Simulation summary

1. TiZrN2 [C2/m, #12]: PBEsol D(E) averaged from about 0.4 eV below to about 0.4 eV above EF 0.392 states/eV per atom
2. VTa2O6 [Cmmm, #65]: PET-OMat-S (machine-learned potential) (remark: without LO-TO splitting) highest-frequency Γ mode without LO–TO splitting 810 1/cm
3. CuPtCo [P3m1, #156], (0001) biaxial strain, ε = +4.5%: PET-OMat-S (machine-learned potential) ΔE vs. the undeformed cell 52.68 meV/atom, average in-plane stress (tensile positive) 12.73 GPa
4. Na3ZnCl5 [I4/mcm]: HSE06@PBE calculated energy band gap 5.01 eV
5. InPO4 [P3_121, #152], applied [1-100]–[11-20] shear of +1.5%: HSE06@PBE calculated Eg^dir 5.102 eV
6. Al2GaAs3 [I-4m2, #119]: LDA calculated energy band gap 0.90 eV
7. Zr3Si3N8 [R3]: PET-OMat-S+D3(BJ) (machine-learned potential) elastic constant C44 74.14 GPa
8. ScTeCl, free-standing 2D crystal, uniaxially strained by +2% along a shortest lattice vector, transverse dimensions unchanged: PBEsol calculated energy band gap 2.00 eV